{"compound": "rhombohedral MgZn3(CO3)4", "space_group": "R-3", "method": "DFT (r2SCAN)", "remark": "without LO-TO splitting", "highest zone-center phonon [cm-1]": 1436}
{"compound": "titanite-type CaSi2O5", "space_group": "C2/c", "method": "DFT (r2SCAN)", "remark": "without LO-TO splitting", "highest zone-center phonon [cm-1]": 1025}